formula & space group & system & functional & theoretical energy gap [eV] \\
\hline
TaVN2 & #44 & - & AM05 & 0.0 \\
ordered Na0.5Li0.5S & #194 & (0001) in-plane biaxial strain of -3% & HSE06@PBE & 1.7 \\